Simulation summary

* Ga2S2Te (I4_1md), (001) in-plane biaxial strain of +2.4%: r²SCAN+D3(BJ) volume 26.3 A^3/atom
* ordered Ga0.5Al0.5N (P3m1), (0001) in-plane biaxial strain of +2%, no out-of-plane cell relaxation: GGA-PBEsol average electron effective mass 0.22 m₀
* GeSn2C2 (R3m): DFT-LDA mean density of states in a window of roughly ±0.2 eV centred on E_F 0.283 states/eV per atom
* Cu2ZnSnS4 (Pmn21): GGA-PBEsol ΔE (vs. I-4 phase) 8.19 meV/atom